Calculated properties

Q: What does TASK on r2SCAN geometries give for heavily Ga-doped 4H-SiC (P6_3mc) with 6.25% substitution on the C sublattice (3.0×10²¹ cm⁻³) (periodic array of neutral dopants, site beside 4 Si (hexagonal), at the undoped r2SCAN lattice, site symmetry 3m, no spin-orbit coupling) (remark: not checked against measurements; another form is close in energy, and other methods may prefer it; the valence band edge is ill-defined)?
A: The calculated mean energy of the third-lowest minority-spin impurity band in the gap (above the valence band edge) is 1.91 eV, the calculated bottom of the third-lowest minority-spin impurity band in the gap (above the valence band edge) is 0.83 eV, the calculated top of the third-lowest minority-spin impurity band in the gap (above the valence band edge) is 2.77 eV, the filling of the third-lowest minority-spin impurity band in the gap is 41 %, the share on Ga of the third-lowest minority-spin impurity band in the gap is 37 % and the share on Ga's neighbors of the third-lowest minority-spin impurity band in the gap is 31 %.